Computed values

Within r²SCAN + T-matrix, In on C's site in 3C-SiC [F-43m] (charge +2, 3 unpaired electrons) (remark: not checked against measurements; the defect's scattering is probably a little low; a charged defect's resonance can depend on the cell's size; leaves out scattering by the defect's spin or reorientation) is found to have a lowest phonon scattering resonance frequency (sharp or broad) from phase-shift analysis of 3.0 THz.